DFT results

- Ag2HgSnSTe3 (Cm), lead substituting for tin, 1 out of 4: hybrid DFT (HSE06) theoretical largest gap near EF 0.232 eV, theoretical HOMO-LUMO gap 0.232 eV